First-principles data

M-phase (P21/c) Hf0.5Zr0.5O2 (-101) film with 7 layers of metal ions and vacuum on both sides, alternately stacked hafnium and zirconium planes, uncoated by r2SCAN+rVV10 (remark: the same calculation in HSE06 missed its lab check; the k-mesh can miss a band edge) → ionisation energy from the bulk band edge (mean of both faces) 6.71 eV
free-standing (100) slab of tetragonal (P42/nmc) HfO2 with 8 cation layers, indexing cell: 3.6 × 3.6 × 5.2 Å, surface substitution: O → 2 F, count on each face: 3 per 37 Å² cell by r2SCAN+rVV10 (remark: not checked against measurements; it may have no barrier to the lower form; only metastable; the k-mesh can miss a band edge) → ionization potential (IP) at the face with the higher vacuum level 9.98 eV, ionisation potential referenced to the lower of the two faces' vacuum levels 9.80 eV, electron affinity E_ea of the termination with the higher vacuum energy 5.06 eV, electron affinity (EA) on the lower-vacuum-level side 4.88 eV, computed VBM–CBM gap (counting any surface states) 4.92 eV
slab model of the orthorhombic Pca21 ZrO2 (110) surface (free-standing, 8 cation layers), polar axis along c, each face with 3 extra O in peroxide form per 37 Å² surface cell by r2SCAN+rVV10 (remark: not checked against measurements; the k-mesh can miss a band edge) → mean IE of the two faces 7.22 eV, electron affinity χ (two-surface average) 3.85 eV, computed VBM–CBM gap (counting any surface states) 3.37 eV